DFT results

Q: What does r2SCAN give for Ca6Pd5 [#71]?
A: The interband ε2 (0.5 eV) is 63, the interband ε2 (0.75 eV) is 68, the interband ε2 (1 eV) is 36, the interband ε2 (1.25 eV) is 31, the interband ε2 (1.5 eV) is 19 and the interband ε2 (2 eV) is 8.0.